Computed values

Hf31Ni45P24 glass / r²SCAN (remark: a learned potential made the glass) / harmonic heat capacity (500 K): 0.270 J/(g K) / harmonic heat capacity (600 K): 0.273 J/(g K)
amorphous B–N–H (49 at.% B, 21 at.% N and 30 at.% H, 2.272 g/cm3) / r2SCAN+rVV10 (remark: a learned potential made the glass) / pressure: 9.7 GPa
amorphous As5S35Si10Te50 / r2SCAN+rVV10 (remark: a learned potential made the glass; the alloy has partly unmixed) / mean Born charge (As): 2.20 e / mean Born charge (S): -1.63 e / mean Born charge (Si): 2.79 e / mean Born charge (Te): 0.31 e
amorphous Si59Ta36Sr5 oxynitride with 22% N / a learned potential / density: 4.489 g/cm³ / number density: 68.041 atoms/nm³ / mean coordination of the cations: 4.554